DFT results

We ran r2SCAN+rVV10 on triclinic C<sub>14</sub>H<sub>16</sub>S<sub>4</sub> in P-1 and found that its E(VB) − E(VB−1) is 0.27 eV.
We ran r2SCAN on monoclinic RbAg<sub>3</sub>SeS in C2/m and found that its E(VB) − E(VB−1) is 0.05 eV.
We ran r2SCAN on monoclinic FrCuH<sub>4</sub> in C2/m and found that its E(VB) − E(VB−1) is 0.97 eV.
We ran r2SCAN on monoclinic RbTl<sub>2</sub>SbO<sub>4</sub> in Cm and found that its E(VB) − E(VB−1) is 0.53 eV.
We ran r2SCAN on LiRhGeO4 in Imma and found that its E(VB) − E(VB−1) is 0.00 eV.
We ran r2SCAN+rVV10 on monoclinic C<sub>12</sub>H<sub>13</sub>N<sub>3</sub>O<sub>4</sub> in Cc and found that its E(VB) − E(VB−1) is 0.03 eV.
We ran r2SCAN on anti-bixbyite beryllium nitride and found that its E(VB) − E(VB−1) is 0.00 eV.
When monoclinic Rb<sub>2</sub>Y<sub>2</sub>HfS<sub>6</sub> in C2/m is calculated with r2SCAN+rVV10, the E(VB) − E(VB−1) is 0.00 eV.
We ran r2SCAN+rVV10 on monoclinic CsLaSiS<sub>4</sub> in P2<sub>1</sub>/m and found that its E(VB) − E(VB−1) is 0.02 eV.
When MgH4S2Cl2 in C2/m is calculated with r2SCAN+rVV10, the E(VB) − E(VB−1) is 0.44 eV.
We ran r2SCAN+rVV10 on triclinic C<sub>24</sub>H<sub>20</sub>N<sub>2</sub>O<sub>10</sub> in P1 and found that its E(VB) − E(VB−1) is 0.21 eV.
We ran r2SCAN+rVV10 on tetragonal LaTeCl in P4/nmm and found that its E(VB) − E(VB−1) is 0.00 eV.
We ran r2SCAN on monoclinic Rb<sub>3</sub>Sr<sub>2</sub>PaO<sub>6</sub> in C2/m and found that its E(VB) − E(VB−1) is 0.00 eV.
When C4H14Cl2N2Pd in P21/c is calculated with r2SCAN+rVV10, the E(VB) − E(VB−1) is 0.00 eV.
We ran r2SCAN on orthorhombic platinum disulfide in Pnma and found that its E(VB) − E(VB−1) is 0.02 eV.
When monoclinic Tl<sub>2</sub>In<sub>2</sub>SnCl<sub>6</sub> in C2/m is calculated with r2SCAN+rVV10, the E(VB) − E(VB−1) is 0.26 eV.